Calculated properties

VNb2TaO8 (vanadium niobium tantalum oxide) in P2/m, -2% [100] uniaxial strain
functional: GGA-PBE
distance from vanadium to the furthest atom in its first coordination sphere: 2.007 angstrom
average transverse strain: 0.764 %

ordered Ta0.5Nb0.5Sb in Imm2
functional: GGA-PBEsol
ΔH_f: -0.04 eV atom⁻¹

RuRhBr6 in P-31m
functional: LDA
remark: doubtful: the smearing may have much effect on the result
magnetic moment per atom: 0.03 Bohr magnetons per atom

Ge3C in P3m1
functional: MACE-MPA-0 (machine-learned potential)
C44: 37.64 GPa

Rb2Mg5Sn3 intermetallic in I4/mmm
functional: PET-OMAD-S (machine-learned potential)
C44: 12.56 GPa

SrMgNi4O8 in I-4m2, no spin
functional: GGA-PBEsol
volume: 12.3 Å³ per atom

SnO2 in P3221
functional: r2SCANh
calculated band gap: 3.10 eV
measured: SnO2 (P42/mnm): band gap 3.7 eV (n-type)

B20 NiSi in P2_13
functional: r²SCAN
N(E) within ~0.2 eV of E_F: 0.323 states/eV per atom

NbWSSe3 in P3m1
functional: rev-vdW-DF2
lattice parameter a: 3.336 angstrom
c-axis length: 12.78 angstrom
D_calc: 7.356 g cm⁻³
average nearest-neighbor distance ⟨d_NN⟩: 2.534 angstrom

SiO2 in Ima2, +2% (001) biaxial strain
functional: GGA-PBEsol
E_strained − E_unstrained: 4.486 meV atom⁻¹
mean in-plane stress (negative in compression): 2.384 GPa

ordered K3Ta0.5Nb0.5Se8 in C2
functional: GGA-PBE
orientationally averaged effective hole mass (harmonic average): 1.406 m_e

orthorhombic La2Ti2O7 in Cmc2_1, (001)-plane biaxial strain: -2.25%, cell clamped out of plane
functional: PET-OMat-S (machine-learned potential)
E_strained − E_unstrained: 14.63 meV atom⁻¹
mean in-plane stress (negative in compression): -8.507 GPa

Al5GaWO12 (aluminum gallium tungsten oxide) in P1, using the Al5InWO12 cell parameters
functional: GGA-PBEsol
calculated minimum direct band gap: 2.992 eV

WO2Br2 in Pmma, -0.5% uniaxial strain along [100]
functional: rev-vdW-DF2
remark: doubtful
CBM effective mass: 0.40 m_e

AuTlTe2 (gold thallium telluride) in I-4m2
functional: PET-MAD-S 1.6 (machine-learned potential)
volume: 30.9 Å³ per atom

HfMoN2 (hafnium molybdenum nitride) in P-3m1, +1% (11-20) biaxial strain
functional: GGA-PBE
lattice parameter a: 2.979 angstrom
c-axis length: 5.853 angstrom
D_calc: 11.26 g cm⁻³
average nearest-neighbor distance ⟨d_NN⟩: 2.240 angstrom
smallest first-neighbour distance of hafnium: 2.274 angstrom
distance from hafnium to the furthest atom in its first coordination sphere: 2.278 angstrom